First-principles data

According to TASK on r2SCAN geometries, R3m-phase InGaZnO4 doped on the Ga site at Sb/(Sb + Ga) = 25 at.% (3.1×10²¹ Sb atoms/cm³) (layered Ga/Zn ordering, periodically repeated neutral impurities of C_s symmetry, r2SCAN lattice of the pure host crystal, spin-orbit coupling not included) (remark: not checked against measurements) has a doping shift ΔE_v of the lowest-energy component of the split VB edge of -0.068 eV, a spectral weight in the lowest-energy level arising from valence band edge splitting of 39 %, a doping-induced shift of the second-lowest sublevel of the split valence band edge of 0.009 eV and a spectral weight w of the second-lowest-lying state split from the VB edge of 43 %.
According to TASK on r2SCAN geometries, Al_Cd-doped wurtzite CdS (P63mc, 6.25% of Cd sites, 1.2×10²¹ cm⁻³) (periodically arranged neutral impurities, cell dimensions from r2SCAN+rVV10 for the undoped crystal, no spin-orbit interaction) (remark: not checked against measurements) has a doping shift ΔE_v of the lowest-energy component of the split VB edge of -0.568 eV, a spectral weight in the lowest-energy level arising from valence band edge splitting of 8 %, a doping-induced shift of the second-lowest sublevel of the split valence band edge of -0.064 eV and a spectral weight w of the second-lowest-lying state split from the VB edge of 80 %.
According to DFT-r2SCAN, In2O3 (Ia-3) with P on 6.25% of the In sites (1.9×10²¹ cm⁻³) (periodic array of neutral dopants, site beside 6 O, at the undoped r2SCAN lattice, site symmetry 2, no spin-orbit coupling) (remark: not checked against measurements; the host is distorted throughout the cell) has a doping shift ΔE_v of the lowest-energy component of the split VB edge of -0.392 eV, a spectral weight in the lowest-energy level arising from valence band edge splitting of 21 %, a doping-induced shift of the second-lowest sublevel of the split valence band edge of -0.220 eV, a spectral weight w of the second-lowest-lying state split from the VB edge of 18 %, a shift of the third-lowest valence-band-edge sublevel upon doping of -0.044 eV and a weight of the third-lowest level split from the VBM of 17 %.
At the LAK on r2SCAN+rVV10 geometries level, 2H-WS2 (P63/mmc) with Fe on 4.17% of the W sites (7.7×10²⁰ cm⁻³) (bulk layered crystal, periodic array of neutral dopants, at the undoped r2SCAN+rVV10 lattice, site symmetry -6m2, no spin-orbit coupling) (remark: not checked against measurements; another form is close in energy, and other methods may prefer it; the valence band edge is ill-defined) shows a doping-induced shift of the lowest level of the split valence band edge (majority spin) of -0.253 eV, a spectral weight, lowest split VBM level (majority spin) of 60 %, an energy shift on doping of the second-lowest component of the split valence band maximum in the majority-spin channel of 0.609 eV and a majority-spin spectral weight of the second-lowest VBM sublevel of 35 %.
At the DFT-r2SCAN level, BP (F-43m) with Mg on 1.56% of the B sites (6.7×10²⁰ cm⁻³) (periodic array of neutral dopants, at the undoped r2SCAN lattice, no spin-orbit coupling) (remark: not checked against measurements; its carriers are neither clearly free nor bound; the valence band edge is ill-defined) shows a doping shift ΔE_v of the lowest-energy component of the split VB edge of -0.421 eV, a spectral weight in the lowest-energy level arising from valence band edge splitting of 33 %, a doping-induced shift of the second-lowest sublevel of the split valence band edge of 0.264 eV and a spectral weight w of the second-lowest-lying state split from the VB edge of 64 %.
According to TASK on r2SCAN geometries, R3m-phase InGaZnO4 doped on the Ga site at Mn/(Mn + Ga) = 11.1 at.% (1.4×10²¹ Mn atoms/cm³) (crystal with separate Ga and Zn layers, neutral dopants in a periodic supercell, undoped r2SCAN lattice parameters, without SOC) (remark: not checked against measurements) has a doping-induced shift of the lowest level of the split valence band edge (majority spin) of -0.127 eV, a spectral weight, lowest split VBM level (majority spin) of 16 %, an energy shift on doping of the second-lowest component of the split valence band maximum in the majority-spin channel of 0.092 eV and a majority-spin spectral weight of the second-lowest VBM sublevel of 75 %.
According to LAK on r2SCAN+rVV10 geometries, 2H-phase WSe2 (P63/mmc) with 2.08% C-for-Se substitution (dopant concentration 6.7×10²⁰ cm⁻³) (non-SOC calculation, bulk layered phase, ordered array of charge-neutral dopants, undoped lattice constants from r2SCAN+rVV10) (remark: not checked against measurements; the valence band edge is ill-defined) has a doping shift ΔE_v of the lowest-energy component of the split VB edge of -0.202 eV, a spectral weight in the lowest-energy level arising from valence band edge splitting of 71 %, a doping-induced shift of the second-lowest sublevel of the split valence band edge of 0.597 eV and a spectral weight w of the second-lowest-lying state split from the VB edge of 23 %.
According to LAK on r2SCAN geometries, R3m-phase InGaZnO4 doped on the Zn site at Ge/(Ge + Zn) = 25 at.% (3.1×10²¹ Ge atoms/cm³) (layered Ga/Zn ordering, periodically repeated neutral impurities of C_s symmetry, r2SCAN lattice of the pure host crystal, spin-orbit coupling not included) (remark: not checked against measurements; the host is distorted throughout the cell; the valence band edge is ill-defined) has a doping shift ΔE_v of the lowest-energy component of the split VB edge of -1.256 eV, a spectral weight in the lowest-energy level arising from valence band edge splitting of 9 %, a doping-induced shift of the second-lowest sublevel of the split valence band edge of -0.401 eV, a spectral weight w of the second-lowest-lying state split from the VB edge of 11 %, a shift of the third-lowest valence-band-edge sublevel upon doping of 0.035 eV and a weight of the third-lowest level split from the VBM of 10 %.